Computed values

r2SCAN ΔSCF on r2SCAN+rVV10 geometries run on surface-hydroxylated m-HfO2(001) (7.6 OH_br/nm²), Cl atom (bonded to Hf; one of 2 alike) of intact adsorbed HfCl4, adsorption density 0.95 nm⁻² (remark: not checked against measurements; partly dissociated, with a bond stretched by over 18%) finished: chemical shift ΔEb of the chlorine 2p3/2 binding energy relative to chlorine bonded to hafnium in HfCl4 vapour = -3.14 eV, initial-state contribution to the Cl 2p3/2 core-level shift relative to Cl bonded to Hf in gas-phase HfCl4 = -2.03 eV, final-state contribution to the Cl 2p3/2 core-level shift relative to Cl bonded to Hf in gas-phase HfCl4 = -1.11 eV